DFT results

Crystal  Case  Theory  Remark  Result
gas-phase oxidative addition MoCp2 + H2O → MoHCp2(OH)  -  PW6B95-D3(BJ)//ωB97X-D3(BJ)  the same calculation in ωB97M-V missed its lab check on activation energies  TS enthalpy relative to isolated reactants (triplet surface, T = 298 K) 139.0 kJ mol⁻¹
gas-phase reaction Al(dmap)Cl2 → Al(CH3)Cl2 + CH3N(CH3)CH2CHO  dmap: 1-dimethylamino-2-propoxide  r²SCAN+rVV10//PBE0-D3(BJ)  the same calculation in ωB97M-V missed its lab check on main-group barriers; the saddle lies below the separated products  one-step enthalpy of activation, 298 K 269.0 kJ mol⁻¹
homogeneous gas-phase silylation step WCl5 + SiHCl3 → W(SiCl3)Cl4 + HCl  -  ωB97M-V//ωB97X-D3(BJ) (ωB97X-V for some structures)  not checked against measurements; strong spin-orbit coupling is left out  doublet TS enthalpy relative to isolated reactants (T = 298 K) 135.4 kJ mol⁻¹
gas-phase reaction TeH(OH) → Te + H2O  -  r²SCAN-D4//PBE0-D3(BJ)  not checked against measurements; the products need a change of spin  Δ‡H at 298 K (one step) 158.7 kJ mol⁻¹
gas-phase reaction HfCp2Me2 + HF → HfCp2MeF + CH4  -  ωB97M-V//PBE0-D3(BJ)  not checked against measurements; the reactants first form a complex; the barrier from the reactants' complex may be much higher  ΔH^‡ at 298 K for one step, referenced to isolated reactants -0.4 kJ mol⁻¹; single-step activation free energy from separated reactants at 298 K and 1 bar 45 kJ mol⁻¹; single-step activation free energy from separated reactants at 500 K and 1 bar 76 kJ mol⁻¹; single-step activation free energy from separated reactants at 700 K and 1 bar 107 kJ mol⁻¹
gas-phase reaction InMe2Et → InHMe2 + C2H4  -  CCSD(T)//PBE0-D3(BJ)  not checked against measurements  Δ‡H at 298 K (one step) 150.7 kJ mol⁻¹
gas-phase reaction SiMe3(iBu) → SiHMe3 + Me2C=CH2  -  CCSD(T)//PBE0-D3(BJ)  not checked against measurements  Δ‡H at 298 K (one step) 340.9 kJ mol⁻¹
the gas-phase addition WO2Cl2 + N2H4 → WO(NH2NH)(OH)Cl2  -  r²SCAN-D4//ωB97X-D3(BJ)  not checked against measurements  Δ‡H at 298 K (singlet PES, referenced to separated reactants) 21.9 kJ mol⁻¹
the gas-phase abstraction SiH(CH3)3 + OH → SiH(CH2)(CH3)2 + H2O  -  r²SCAN-D4//ωB97X-D3(BJ)  the same calculation in ωB97M-V missed its lab check on activation energies  doublet TS enthalpy relative to isolated reactants (T = 298 K) -25.3 kJ mol⁻¹
gas-phase reaction Al(NMe2)3 + H2O → Al(NMe2)2(OH) + HNMe2  -  r²SCAN-D4//PBE0-D3(BJ)  not checked against measurements; the saddle lies below the separated products; the reactants first form a complex; the barrier from the reactants' complex may be much higher  ΔH^‡ at 298 K for one step, referenced to isolated reactants -59.4 kJ mol⁻¹
gas-phase reaction AlMe2(NHtBu) → AlMe2(NH2) + Me2C=CH2  -  ωB97M(2)//PBE0-D3(BJ)  not checked against measurements  Δ‡H at 298 K (one step) 304.0 kJ mol⁻¹
the gas-phase protolysis Co(CH2CHCH2)(CO)3 + N2H4 → Co(NH2NH)(CO)3 + CH3CHCH2  -  r²SCAN-D4//ωB97X-D3(BJ)  the same calculation in ωB97M-V missed its lab check on activation energies  Δ‡H at 298 K (singlet PES, referenced to separated reactants) 71.7 kJ mol⁻¹
gas-phase reaction of W(CO)5 with Si2H6 giving the oxidative-addition product W(SiH3)2(CO)5  -  ωB97M-V//ωB97X-D3(BJ) (ωB97X-V for some structures)  this method missed its lab check on activation energies  Δ‡H at 298 K (singlet PES, referenced to separated reactants) -22.9 kJ mol⁻¹
gas-phase formation of In(HCOO)(CH3)2 and CH4 from In(CH3)3 and HCOOH by protonolysis  -  ωB97M-V//ωB97X-D3(BJ)  this method missed its lab check on activation energies  Δ‡H at 298 K (singlet PES, referenced to separated reactants) -28.0 kJ mol⁻¹
gas-phase reaction ReF6 + NH3 → ReF5(NH2) + HF  -  r²SCAN-D4//PBE0-D3(BJ)  not checked against measurements; spin-orbit coupling is treated only roughly; the barrier from the reactants' complex may be much higher  ΔH^‡ at 298 K for one step, referenced to isolated reactants 62.3 kJ mol⁻¹
gas-phase formation of Ti(OOH)I3 and HI from TiI4 and H2O2 by protonolysis  -  CCSD(T)//ωB97X-D3(BJ)  the same calculation in ωB97M-V missed its lab check on activation energies; its basis overbinds saddles with such heavy atoms, so the barrier is probably too low  Δ‡H at 298 K (singlet PES, referenced to separated reactants) 9.6 kJ mol⁻¹
the gas-phase protolysis CoCp(CO)2 + HCOOH → Co(HCOO)(CO)2 + CpH  -  ωB97M-V//ωB97X-D3(BJ)  this method missed its lab check on activation energies  TS enthalpy relative to isolated reactants (triplet surface, T = 298 K) 52.0 kJ mol⁻¹
gas-phase protolysis Mo(CH2CHCH2)Cp(CO)2 + N2H4 → Mo(CH2CHCH2)(NH2NH)(CO)2 + CpH  -  PBE0-D3(BJ)//ωB97X-D3(BJ)  the same calculation in ωB97M-V missed its lab check on activation energies; the saddle lies below the separated products  Δ‡H at 298 K (singlet PES, referenced to separated reactants) 128.1 kJ mol⁻¹
gas-phase oxidative addition WCp2 + SiH2Cl2 → WH(SiHCl2)Cp2  -  ωB97M-V//ωB97X-D3(BJ)  this method missed its lab check on activation energies; spin-contaminated; strong spin-orbit coupling is left out  Δ‡H at 298 K (singlet PES, referenced to separated reactants) 16.5 kJ mol⁻¹
gas-phase reaction WHF4 → WF3 + HF  -  PBE0-D3(BJ)  not checked against measurements; the products need a change of spin  Δ‡H at 298 K (one step) 192.8 kJ mol⁻¹; entropy change from reactants to transition state at 298 K and 1 bar, one step 6 J/(mol K)
the gas-phase reaction MoOCl4 + SiF(OSiH3)3 → Mo(OSi(OSiH3)3)Cl4F  second reactant: a molecular model of a fluoride; surface modeled: silica  PBE0-D3(BJ)//ωB97X-D3(BJ)  not checked against measurements  Δ‡H at 298 K (singlet PES, referenced to separated reactants) 117.6 kJ mol⁻¹
gas-phase reaction SbH2(NEtMe) → SbH + HNEtMe  -  ωB97M-V//PBE0-D3(BJ)  not checked against measurements; the products need a change of spin  Δ‡H at 298 K (one step) 168.9 kJ mol⁻¹; ΔG^‡ for one step at 298 K, 1 bar 169 kJ mol⁻¹; ΔG^‡ for one step at 500 K, 1 bar 170 kJ mol⁻¹; ΔG^‡ for one step at 700 K, 1 bar 170 kJ mol⁻¹
gas-phase reaction Si(iBu)(OMe)3 → SiH(OMe)3 + Me2C=CH2  -  ωB97M-V//PBE0-D3(BJ)  not checked against measurements  Δ‡H at 298 K (one step) 300.6 kJ mol⁻¹; ΔG^‡ for one step at 298 K, 1 bar 307 kJ mol⁻¹; ΔG^‡ for one step at 500 K, 1 bar 309 kJ mol⁻¹; ΔG^‡ for one step at 700 K, 1 bar 310 kJ mol⁻¹
gas-phase abstraction Pt(MeCp)(CH3)3 + NH2 → Pt(MeCp)(CH2)(CH3)2 + NH3  -  r²SCAN-D4//ωB97X-D3(BJ)  the same calculation in ωB97M-V missed its lab check on activation energies  doublet TS enthalpy relative to isolated reactants (T = 298 K) -3.4 kJ mol⁻¹
gas-phase reaction Zn(OMe)2 + NH3 → Zn(NH2)(OMe) + MeOH  -  r²SCAN-D4//PBE0-D3(BJ)  not checked against measurements; the saddle lies below the separated products; the reactants first form a complex; the barrier from the reactants' complex may be much higher  ΔH^‡ at 298 K for one step, referenced to isolated reactants -17.5 kJ mol⁻¹
the gas-phase ligand exchange TiF4 + Si2H6 → TiHF3 + SiH3SiH2F  -  ωB97M-V//ωB97X-D3(BJ)  not checked against measurements  Δ‡H at 298 K (singlet PES, referenced to separated reactants) 107.5 kJ mol⁻¹
gas-phase reaction SiMe(NMe2)3 + NH3 → SiMe(NH2)(NMe2)2 + HNMe2  -  r²SCAN-D4//PBE0-D3(BJ)  not checked against measurements; the barrier from the reactants' complex may be much higher  ΔH^‡ at 298 K for one step, referenced to isolated reactants 138.0 kJ mol⁻¹
gas-phase reaction Ru(C2H5)Cp(CO) + Si(OH)3(Si(OH)3) → Ru(Si(OH)3)2(C2H5)Cp(CO)  second reactant: a molecular model of an oxygen vacancy, which is an Si-Si bond; surface modeled: silica  r²SCAN-D4//ωB97X-D3(BJ)  not checked against measurements  Δ‡H at 298 K (singlet PES, referenced to separated reactants) 52.2 kJ mol⁻¹
the gas-phase reaction PH2(NCO) → PH + HNCO  -  CCSD(T)//PBE0-D3(BJ)  not checked against measurements; the products need a change of spin  Δ‡H at 298 K (one step) 269.0 kJ mol⁻¹
gas-phase reaction TaBr5 + HF → TaFBr4 + HBr  -  ωB97M-V//PBE0-D3(BJ)  not checked against measurements; the reactants first form a complex; the barrier from the reactants' complex may be much higher  ΔH^‡ at 298 K for one step, referenced to isolated reactants -2.1 kJ mol⁻¹; single-step activation free energy from separated reactants at 298 K and 1 bar 39 kJ mol⁻¹; single-step activation free energy from separated reactants at 500 K and 1 bar 68 kJ mol⁻¹; single-step activation free energy from separated reactants at 700 K and 1 bar 96 kJ mol⁻¹
gas-phase reaction SiEt4 → SiHEt3 + C2H4  -  PBE0-D3(BJ)  not checked against measurements  Δ‡H at 298 K (one step) 352.0 kJ mol⁻¹; entropy change from reactants to transition state at 298 K and 1 bar, one step 0 J/(mol K)
gas-phase reaction Zr(OMe)4 + HF → ZrF(OMe)3 + MeOH  -  CCSD(T)//PBE0-D3(BJ)  not checked against measurements; the reactants first form a complex; the barrier from the reactants' complex may be much higher  ΔH^‡ at 298 K for one step, referenced to isolated reactants -39.7 kJ mol⁻¹